{"formula": "amorphous In-Ga-Zn oxide (In:Ga:Zn = 2:3:1)", "case": "Ga atom (bonded to 5 O; to 6 O without the defect; 2.70 Å from the defect) at interstitial H (charge -1; as a hydroxyl; nearest metals Ga at 2.4 Å, Ga at 2.5 Å, In at 2.6 Å, Ga at 2.7 Å and In at 2.9 Å)", "xc": "LAK on r2SCAN geometries", "remark": "such values missed their lab check; a learned potential made the glass; it may ionize in a larger cell; metals trap two of the electrons, and in HSE06 such forms are almost never as stable as charge +1", "quadrupole coupling C_Q of ⁷¹Ga [MHz]": 23.9}
{"formula": "amorphous phase of In-Ga-Zn-O with 1:1:2 cation stoichiometry", "case": "Ga atom (bonded to 4 O; 3.27 Å from the defect) at an O vacancy holding two H (charge +2; as one H on metal and a hydroxyl; the missing O was bonded to 2 In and 2 Zn; nearest metals Zn at 1.9 Å, In at 2.2 Å, In at 2.5 Å, Zn at 2.6 Å and Ga at 3.3 Å)", "xc": "LAK on r2SCAN geometries", "remark": "such values missed their lab check; a learned potential made the glass", "quadrupole coupling C_Q of ⁷¹Ga [MHz]": 14.7}
{"formula": "In-Ga-O in the amorphous phase (In:Ga at. ratio 2:1)", "case": "Ga atom (bonded to 5 O; 2.06 Å from the defect) at an O vacancy with one H 4.4 Å away (charge +1; as H on metal; the missing O was bonded to 1 In and 2 Ga; the metals nearest to the vacant site are Ga at 2.1 Å, Ga at 2.5 Å, In at 2.7 Å, In at 3.1 Å and Ga at 3.2 Å)", "xc": "HSE06 on r2SCAN geometries", "remark": "such values missed their lab check; a learned potential made the glass; the sign means little, as η is near 1", "quadrupole coupling C_Q of ⁷¹Ga [MHz]": -10.1}
{"formula": "amorphous In-Ga oxide (In:Ga = 1:2)", "case": "Ga atom (bonded to 4 O; 3.54 Å from the defect) at an O vacancy with one H 2.7 Å away (charge -1; as H on metal; the missing O was bonded to 1 In and 2 Ga; the metals nearest to the vacant site are Ga at 0.8 Å, In at 2.3 Å, Ga at 2.8 Å, Ga at 3.2 Å and Ga at 3.5 Å)", "xc": "DFT (r2SCAN)", "remark": "such values missed their lab check; a learned potential made the glass; metals trap two of the electrons, and in HSE06 such forms are almost never as stable as charge +1", "quadrupole coupling C_Q of ⁷¹Ga [MHz]": 26.9, "field-gradient asymmetry η": 0.61}
{"formula": "In-Ga-O in the amorphous phase (In:Ga at. ratio 1:5)", "case": "Ga atom (bonded to 5 O; to 4 O without the defect; 3.16 Å from the defect) at an O vacancy with two H 4.0 and 5.8 Å away (charge +2; as one H on metal and a hydroxyl; the missing O was bonded to 3 Ga; the metals nearest to the vacant site are Ga at 2.1 Å, Ga at 2.2 Å, Ga at 2.6 Å, Ga at 2.8 Å and Ga at 3.0 Å)", "xc": "LAK on r2SCAN geometries", "remark": "such values missed their lab check; a learned potential made the glass; includes a lasting rearrangement of the glass", "quadrupole coupling C_Q of ⁷¹Ga [MHz]": -21.8}
{"formula": "amorphous Ga₂O₃ (a-Ga₂O₃)", "case": "Ga atom (bonded to 5 O; 3.67 Å from the defect) at an O vacancy (charge 0; the missing O was bonded to 2 Ga; nearest metals Ga at 1.4 Å, Ga at 1.6 Å, Ga at 2.7 Å, Ga at 3.6 Å and Ga at 3.6 Å)", "xc": "DFT (r2SCAN)", "remark": "such values missed their lab check; a learned potential made the glass", "quadrupole coupling C_Q of ⁷¹Ga [MHz]": 13.5, "field-gradient asymmetry η": 0.16}
{"formula": "amorphous In-Ga-Zn oxide (In:Ga:Zn = 1:4:1)", "case": "Ga atom (bonded to 4 O; 2.58 Å from the defect) at an O vacancy holding two H (charge +2; as one H on metal and a hydroxyl; the missing O was bonded to 1 In, 1 Ga and 1 Zn; nearest metals Ga at 2.1 Å, Zn at 2.2 Å, In at 2.7 Å, Ga at 2.8 Å and Zn at 3.1 Å)", "xc": "HSE06 on r2SCAN geometries", "remark": "such values missed their lab check; a learned potential made the glass", "quadrupole coupling C_Q of ⁷¹Ga [MHz]": 22.7}
{"formula": "amorphous Ga-Zn oxide (Ga:Zn = 1:1)", "case": "Ga atom (bonded to 4 O; 3.97 Å from the defect) at interstitial H (charge -1; as a hydroxyl; nearest metals Zn at 2.3 Å, Zn at 2.5 Å, Zn at 2.6 Å, Zn at 2.6 Å and Ga at 2.8 Å)", "xc": "DFT (r2SCAN)", "remark": "such values missed their lab check; a learned potential made the glass; metals trap two of the electrons", "quadrupole coupling C_Q of ⁷¹Ga [MHz]": -8.4, "field-gradient asymmetry η": 0.52}